Computed values

r2SCAN meta-GGA gives PdIn₂ in No. 225 a net magnetization of 0.00 μB per atom.

r2SCAN+rVV10 gives KMgP in No. 129 a crystal density of 2.13 g/cm3, a ΔE vs. competing phases of -172 meV atom⁻¹ and a cohesive energy Ec of 2.91 eV/atom.

r2SCAN meta-GGA predicts that SrPdGa₃ in No. 63 has a mean atomic volume of 20.1 Å³ per atom.

DFT (PBEsol) predicts that SmInO₃ in No. 148 has a mean atomic volume of 14.1 Å³ per atom.

r2SCAN+rVV10 gives HfBePb in No. 63 a ΔHf of -0.11 eV/atom.

r2SCAN meta-GGA predicts that Cu₂RhSn in No. 216 has a ΔHf of -0.12 eV/atom.

r2SCAN meta-GGA predicts that sodium molybdate in No. 15 has a crystal density of 3.58 g/cm3 and a cohesive energy Ec of 4.95 eV/atom. When Na2MoO4 (cubic, H1_1 type, Fd-3m) is measured, the density is 3.6 g/cm³.

r2SCAN, against HSE06's band edges predicts that a Ba_{Rb} center in K2NiF4-type rubidium tetrafluorozincate has a dopant donor ionization energy EC − ED of 0.91 eV and a distance of the deepest charge transition level from the closer band edge of 0.91 eV.